Formula; Symmetry; System; Theory; Result
cubic perovskite CsCaH3; -; gap: G0W0, wavelength: 589, thickness: 500; r²SCAN with independent particles and G0W0's gap, at long wavelengths; "index of refraction n(λ → ∞) at the independent-particle level 1.66; long-wavelength birefringence in the independent-particle approximation 0.000"
BaCuVS4; #125; -; GGA-PBE; calculated smallest valence-to-conduction band separation at the same k-point 0.99 eV
K2AgAuO4; #38; -; r²SCAN; mean atomic volume 18.9 Å³/atom
Ag4U3O10; #65; -; r²SCAN+U; formation energy from the elements -2.19 eV atom⁻¹